We ran r²SCAN on an O vacancy with added H near the interface of amorphous HfO2 on amorphous In2O3 (1.0 Å into the amorphous HfO2 from interface 1) (remark: one site in one model; a lower structure may be missing; the passivant doesn't stay bonded at the defect; a nearby site is lower; a lower state of another sort isn't counted; its depth differs with its charge; not checked against measurements) and found that its passivation reaction energy at the midgap Fermi level of amorphous In2O3, chemical potential set by H2 molecules (negative if exothermic) is -1.65 eV. When a regular Sn-Al bond with added H near the interface of amorphous Al2O3 on SnO(001) (0.7 Å into the SnO from interface 1) is calculated with HSE06+D3(BJ) (remark: one site in one model; the passivant doesn't stay bonded at the defect; the defect moves or rebonds away from this site; not checked against measurements), the passivation reaction energy relative to H2 molecules, with the Fermi level at SnO midgap (negative if exothermic) is 0.10 eV. We ran HISS on a Ge dangling bond (backed by three Si) with added H near the interface of SiO2 on relaxed Si0.75Ge0.25(001) (z = 0.6 Å into Si0.75Ge0.25, with z = 0 at interface 2) (remark: one site in one model; a lower structure may be missing; the same calculation in HSE06 missed its lab check) and found that its passivation reaction energy relative to H2 molecules, with the Fermi level at Si0.75Ge0.25 midgap (negative if exothermic) is -0.96 eV. We ran HISS on a Ge dangling bond (backed by two Ge and one O) with added H near the interface of Al2O3 on Ge(001) (0.8 Å into the Ge from interface 1, the upper (001) face of Ge against Al2O3) (remark: one site in one model; a lower structure may be missing; not checked against measurements) and found that its defect passivation energy with chemical potentials set by H2 molecules (Fermi energy at Ge midgap, negative if exothermic) is -0.78 eV. When an O vacancy with added H near the interface of amorphous Al2O3 on amorphous In3GaZn2O8 (0.6 Å into the amorphous In3GaZn2O8 from interface 2) is calculated with HSE06 (remark: one site in one model; a lower structure may be missing; the passivant doesn't stay bonded at the defect; not checked against measurements), the passivation reaction energy at the midgap Fermi level of amorphous In3GaZn2O8, chemical potential set by H2 molecules (negative if exothermic) is -1.37 eV. When an O dangling bond (backed by one Si) with added H near the interface of SiO2 on Si(001) (4.0 Å into the a-SiO2 from interface 1) is calculated with r²SCAN (remark: one site in one model; a lower structure may be missing; the same calculation in HSE06 missed its lab check), the defect passivation energy with chemical potentials set by H2 molecules (Fermi energy at Si midgap, negative if exothermic) is -1.59 eV. When an O vacancy with added H near the interface of amorphous SiO2 on amorphous InGaZnO4 (model 2) (5.7 Å into the amorphous SiO2 from interface 2) is calculated with r²SCAN (remark: one site in one model; the passivant doesn't stay bonded at the defect; its depth differs with its charge; not checked against measurements), the passivation reaction energy at the midgap Fermi level of amorphous InGaZnO4, chemical potential set by H2 molecules (negative if exothermic) is -0.94 eV. We ran HSE06 on an O vacancy with added H near the interface of amorphous Al2O3 on β-Ga2O3(-201) (1.1 Å into the amorphous Al2O3 from interface 1) (remark: one site in one model; a lower structure may be missing; the passivant doesn't stay bonded at the defect; a nearby site is lower; a lower state of another sort isn't counted; not checked against measurements) and found that its passivation reaction energy (negative if exothermic) exchanging atoms with H2 molecules (Fermi level at mid-gap of β-Ga2O3) is -0.91 eV. We ran HISS on an O vacancy with added 2 H near the interface of amorphous Al2O3 on amorphous InGa3Zn2O8 (0.4 Å into the amorphous Al2O3 from interface 2) (remark: one site in one model; includes a wider rearrangement of the stack; a lower structure may be missing; the passivant doesn't stay bonded at the defect; an unsure charge correction; not checked against measurements) and found that its passivation reaction energy at the midgap Fermi level of amorphous InGa3Zn2O8, chemical potential set by H2 molecules (negative if exothermic) is -3.12 eV. We ran HSE06 on N_O-H complex near the a-HfO2/a-InGaZn4O7 interface (2.7 Å into the a-InGaZn4O7 from interface 1) (remark: one site in one model; includes a wider rearrangement of the stack; the passivant doesn't stay bonded at the defect; not checked against measurements) and found that its passivation reaction energy at the midgap Fermi level of amorphous InGaZn4O7, chemical potential set by H2 molecules (negative if exothermic) is -1.93 eV. We ran HSE06 on Sn_Ga-H complex near the a-Al2O3/a-InGaZnO4 interface (6.9 Å into the a-InGaZnO4 from interface 1) (remark: one site in one model; includes a wider rearrangement of the stack; not checked against measurements) and found that its passivation reaction energy at the midgap Fermi level of amorphous InGaZnO4, chemical potential set by H2 molecules (negative if exothermic) is -2.25 eV. We ran r²SCAN on H-decorated O vacancy near the interface of amorphous HfO2 on amorphous InGaZnO4 (0.0 Å into the a-HfO2 from interface 1) (remark: one site in one model; includes a wider rearrangement of the stack; a lower structure may be missing; the passivant doesn't stay bonded at the defect; its depth differs with its charge; not checked against measurements) and found that its passivation reaction energy at the midgap Fermi level of amorphous InGaZnO4, chemical potential set by H2 molecules (negative if exothermic) is -1.67 eV. When an O vacancy with added 2 H near the interface of amorphous HfO2 on amorphous InGa3Zn2O8 (1.0 Å into the amorphous HfO2 from interface 1) is calculated with HISS (remark: one site in one model; includes a wider rearrangement of the stack; a lower structure may be missing; the passivant doesn't stay bonded at the defect; not checked against measurements), the passivation reaction energy at the midgap Fermi level of amorphous InGa3Zn2O8, chemical potential set by H2 molecules (negative if exothermic) is -3.35 eV. When an N dangling bond (backed by two Si and one Ga) with added H near the interface of Si3N4 on the polar faces of GaN (depth 1.4 Å in a-Si3N4 from interface 1 with the Ga face (0001) of GaN) is calculated with HSE06 (remark: one site in one model; a lower structure may be missing; not checked against measurements), the passivation reaction energy relative to H2 molecules, with the Fermi level at GaN midgap (negative if exothermic) is -1.69 eV. When an O dangling bond (backed by two Hf) with added H near the interface of amorphous HfO2 on monolayer WSe2 (1.4 Å into the amorphous HfO2 from interface 2) is calculated with HISS (remark: one site in one model; a lower structure may be missing; not checked against measurements), the passivation reaction energy (negative if exothermic) exchanging atoms with H2 molecules (Fermi level at mid-gap of monolayer WSe2) is -1.13 eV. We ran r²SCAN on a near-interface O vacancy with H incorporated in an amorphous Al2O3/bixbyite In2O3(001) stack (1.9 Å into the a-Al2O3 from interface 1) (remark: one site in one model; includes a wider rearrangement of the stack; a lower structure may be missing; the passivant doesn't stay bonded at the defect; its depth differs with its charge; not checked against measurements) and found that its energy of the passivation reaction (products minus reactants), with the atomic chemical potential set by H2 molecules and EF at the centre of the gap of bixbyite In2O3 is -2.16 eV. When a Si dangling bond (backed by three N) with added H near the interface of SiO2 on Si3N4 (model 2) (2.3 Å into the a-Si3N4 from interface 1) is calculated with r²SCAN (remark: one site in one model; a lower structure may be missing; not checked against measurements), the passivation reaction energy at the midgap Fermi level of amorphous Si3N4, chemical potential set by H2 molecules (negative if exothermic) is -1.72 eV. We ran HISS on an N dangling bond (backed by three Ga) with added H near the interface of SiO2 on the polar faces of Al0.25Ga0.75N (depth 1.1 Å in the Al0.25Ga0.75N, N-polar (000-1) face against SiO2, interface 2) (remark: one site in one model; a lower structure may be missing; not checked against measurements) and found that its passivation reaction energy relative to H2 molecules, with the Fermi level at Al0.25Ga0.75N midgap (negative if exothermic) is -2.73 eV. When N on Si's site with added H near the interface of pseudomorphic Si0.75Ge0.25 on Si(001) (d_int = 3.7 Å (in Si, from interface #1)) is calculated with HISS (remark: one site in one model; not checked against measurements), the passivation reaction energy relative to H2 molecules, with the Fermi level at Si0.75Ge0.25 midgap (negative if exothermic) is -0.75 eV. When O vacancy with 2 added H atoms near the amorphous Al2O3/amorphous InGaZn4O7 interface (1.0 Å into the a-InGaZn4O7 from interface 1) is calculated with r²SCAN (remark: one site in one model; a lower structure may be missing; the passivant doesn't stay bonded at the defect; not checked against measurements), the passivation reaction energy at the midgap Fermi level of amorphous InGaZn4O7, chemical potential set by H2 molecules (negative if exothermic) is -2.04 eV. When a threefold-coordinated Si defect (bonded to three Si) to which H is added, near the interface of Al2O3 on (001)-oriented Si (0.6 Å deep in Si, interface 2, bottom Si(001)/Al2O3 interface) is calculated with HSE06 (remark: one site in one model; a lower structure may be missing; this method missed its lab check), the defect passivation energy with chemical potentials set by H2 molecules (Fermi energy at Si midgap, negative if exothermic) is -1.21 eV. When H-decorated O vacancy near the interface of amorphous HfO2 on amorphous In3GaZn2O8 (5.1 Å into the a-HfO2 from interface 1) is calculated with HSE06 (remark: one site in one model; the defect moves or rebonds away from this site; a lower structure may be missing; the passivant doesn't stay bonded at the defect; not checked against measurements), the passivation reaction energy at the midgap Fermi level of amorphous In3GaZn2O8, chemical potential set by H2 molecules (negative if exothermic) is -1.38 eV. When a Ga dangling bond (backed by three N) with added H near the interface of SiO2 on the polar faces of GaN (depth 0.7 Å in the GaN, Ga-polar (0001) face against SiO2, interface 1) is calculated with HISS (remark: one site in one model; a lower structure may be missing; not checked against measurements), the passivation reaction energy relative to H2 molecules, with the Fermi level at GaN midgap (negative if exothermic) is 0.25 eV. We ran r²SCAN on a Ge dangling bond (backed by three Ge) with added H near the interface of GeO2 on Ge(001) (model 2) (d_int = 0.0 Å (in Ge, from interface #2)) (remark: one site in one model; a lower structure may be missing; not checked against measurements) and found that its defect passivation energy with chemical potentials set by H2 molecules (Fermi energy at Ge midgap, negative if exothermic) is -0.40 eV. When a Ga dangling bond (backed by two As and one O) with added H near the interface of Al2O3 on cation-terminated In0.5Ga0.5As(001) (site in In0.5Ga0.5As, distance to interface 2 = 0.3 Å, lower (001) face terminated by cations, next to Al2O3) is calculated with HISS (remark: one site in one model; a lower structure may be missing; not checked against measurements), the passivation reaction energy relative to H2 molecules, with the Fermi level at In0.5Ga0.5As midgap (negative if exothermic) is 0.09 eV. We ran r²SCAN on a C dangling bond with three Si neighbors and an added H atom near the polar 4H-SiC/SiO2 interface (0.9 Å from the SiO2/4H-SiC(000-1) C-face interface (interface 2), on the 4H-SiC side) (remark: one site in one model; a lower structure may be missing; the same calculation in HSE06 missed its lab check) and found that its ΔE_rxn of passivation by atom exchange with molecular H2 (< 0 if exothermic, mid-gap Fermi level in 4H-SiC) is -2.04 eV. When a threefold-coordinated Si defect (bonded to three Si) to which H is added, near the interface of HfO2 on (001)-oriented Si (d = 0.6 Å into Si, interface 1: upper Si(001)/HfO2) is calculated with HISS (remark: one site in one model; a lower structure may be missing; the same calculation in HSE06 missed its lab check), the defect passivation energy with chemical potentials set by H2 molecules (Fermi energy at Si midgap, negative if exothermic) is -1.10 eV. We ran HISS on C on Si's site with added H near the interface of HfO2/SiO2 on Si0.75Ge0.25(001) strained to Si (3.1 Å from interface 1 into the Si0.75Ge0.25, whose upper (001) face abuts SiO2) (remark: one site in one model; not checked against measurements) and found that its passivation reaction energy relative to H2 molecules, with the Fermi level at Si0.75Ge0.25 midgap (negative if exothermic) is 0.08 eV. When the H-decorated dangling bond on an N atom bonded to two Ga and one Al near the interface between Al2O3 and the Al0.25Ga0.75N(0001) substrate (depth 1.3 Å in the Al0.25Ga0.75N, N-polar (000-1) face against Al2O3, interface 2) is calculated with HISS (remark: one site in one model; a lower structure may be missing; not checked against measurements), the passivation reaction energy relative to H2 molecules, with the Fermi level at Al0.25Ga0.75N midgap (negative if exothermic) is -2.28 eV. When H-decorated O vacancy near the interface of amorphous Al2O3 on amorphous SiO2 (1.2 Å into the a-Al2O3 from interface 1) is calculated with HISS (remark: one site in one model; a nearby site is lower; a lower state of another sort isn't counted; includes a wider rearrangement of the stack; a lower structure may be missing; not checked against measurements), the passivation reaction energy at the midgap Fermi level of amorphous Al2O3, chemical potential set by H2 molecules (negative if exothermic) is -0.42 eV.